Simulation summary

When fluorite CdF2 in Fm-3m, cubic is calculated with r2SCAN meta-GGA, the highest Γ-point phonon frequency of the simulation cell is 313.1 1/cm.
We ran GGA-PBEsol on monoclinic Ca6S5Se in C2/m, monoclinic (under 4 GPa) and found that its volume per atom is 21.5 Å³ per atom.